According to DFT-r2SCAN, the (211) facet of AuCu3-type YbSn3 has a specific surface energy of 0.61 J/m2.
According to DFT-HSE06, Zn2TeO5 in C2/c, monoclinic has a cell volume per atom of 11.2 A^3/atom.
At the ensemble Monte Carlo (on r2SCAN's valleys corrected by HSE06) level, Zn3BeSe4 in P-43m, cubic shows a (v_peak − v_d(2E_peak))/v_peak for electrons of 34 %, a peak electron drift velocity of 1.81 10⁷ cm/s, a field E at which electron v_d reaches 90% of v_max of 32 kV/cm, a MC-simulated electron mobility μ_n along the applied field of 670 cm² V⁻¹ s⁻¹, a field E_peak of maximum electron drift velocity of 42 kV/cm and a mean electron energy ⟨E⟩ (F = 100 kV/cm) of 0.789 eV.
According to DFT-r2SCAN, Pb2Tm6MnS14 in P3, trigonal has a cell volume per atom of 21.7 A^3/atom.
At the r2SCAN with the gap of HSE06, with independent particles level, beta-HgO2 shows a largest principal value of the long-wavelength refractive index n_∞ of 2.43 and an effective single-oscillator energy of 5.5 eV.
At the DFT-r2SCAN level, Cs2BeO2 in P21/c shows a net spin moment of 0.00 μ_B/atom.
According to DFT-r2SCAN, MgRh2S4 in Fd-3m, cubic has a κ_L along the highest-κ direction at 300 K (r2SCAN, BTE) of 24.26 W m-1 K-1.
According to DFT-HSE06, monoclinic ZnWO4 has an ion-clamped dielectric constant of 4.44, a lowest zone-center optical phonon frequency of 84 cm⁻¹ and a highest zone-centre vibrational frequency including the LO shift of 927 cm⁻¹.
At the r2SCAN's bands fitted to HSE06's (with spin-orbit coupling) level, Cu2MgSnS4 in P-42m, tetragonal shows a HSE06+SOC band gap of the bands used of 1.16 eV.
At the r2SCAN with the gap of G₀W₀@r2SCAN, with independent particles level, Mg2ZnAs2 in P3m1, trigonal (gap: G0W0) shows a largest principal value of the long-wavelength refractive index n_∞ of 3.24 and an effective single-oscillator energy of 4.1 eV.
According to DFT-r2SCAN, Pd2Zn in Pnma, orthorhombic has an electron–phonon coupling constant times mean square phonon energy of 28.9 meV² and a r2SCAN logarithmically averaged phonon energy ħω_log, with the spin-orbit coupling correction if any of 12.7 meV.
At the r2SCAN+D4 level, Cd3O(OH)4 in P-3m1, trigonal shows a bulk modulus K of 57 GPa.
At the HSE06, on the structure from r2SCAN+rVV10 level, ScSbTe3 in R3m, rhombohedral shows a high-frequency dielectric constant (HSE06) of 16.35.
According to DFT-r2SCAN, LiNiBe4 in F-43m, cubic has an E_form of -0.12 eV atom⁻¹.
At the r2SCAN+U level, Cr4SiS8 in F-43m shows a net spin moment of 0.00 μ_B/atom.
According to r2SCAN+rVV10, the (101) surface of inverse spinel Zn2SnO4 in Imma has a specific surface energy of 1.39 J/m2.